Simulation summary

bare W(110), reaction Mo(NMe2)4 → Mo(NMe2)3* + NMe2* (Mo(NMe2)4 = tetrakis(dimethylamido)molybdenum) at a full inhibitor layer of aniline (bound by aniline → C6H6N* + ½ H2; 2.7 per nm²), 1.48 nm² cell by r²SCAN+rVV10 (remark: not checked against measurements; from a constrained structure, not a true saddle; its electronic state is in doubt) -> ΔE_TS (vs. separated reactants) 3.26 eV, activation energy E_a referenced to the adsorbed state 4.07 eV, transition-state energy difference between the inhibited and uninhibited surfaces (inhibited − uninhibited, each at its best site) 8.07 eV
clean Ru(10-10), reaction MoO2Cl2 → MoO2Cl* + Cl* at a full inhibitor layer of aniline (bound by aniline → C6H6N* + ½ H2; 3.3 per nm²), less one molecule per cell,, 0.92 nm² cell by r²SCAN+rVV10 (remark: not checked against measurements; from a constrained structure, not a true saddle; r2SCAN+rVV10's magnetism here may be an artefact) -> ΔE_TS (vs. separated reactants) -2.03 eV, activation energy E_a referenced to the adsorbed state 0.54 eV